First-principles data

When an O atom (neighbours Ga at 1.88 Å (which has 4 O), Zn at 2.04 Å (4 O), In at 2.11 Å (5 O), Zn at 2.37 Å (4 O); 2.05 Å from the defect) at an O vacancy (charge +2; the missing O was bonded to 2 In and 2 Zn; nearest metals Zn at 2.1 Å, In at 2.3 Å, In at 2.4 Å, Zn at 2.6 Å and Ga at 3.2 Å) in amorphous InGaZnO4 (a-InGaZnO4) (1 eV line broadening, absolute energy scale set by the measured peak of ZnO) is calculated with r2SCAN with a full core hole (remark: not checked against measurements; a learned potential made the glass), the σ_peak (O K-edge absorption, 1st of 2 peaks) is 1.12 Mb and the X-ray absorption cross-section σ at the 2nd of 2 O K-edge peaks is 0.74 Mb.